First-principles data

## rhombohedral Bi2Te3 in R-3m, Cu at an interstitial site
DD-RSH-CAM results
shortest Cu–Te separation, defect charge +1: 2.59 Å

## zincblende CdTe, Cu on the Cd site
HSE06 results
shortest Cu–Te separation, defect charge -1: 2.61 Å
magnitude of the Cu displacement from its lattice site for defect charge -1: 0.03 Å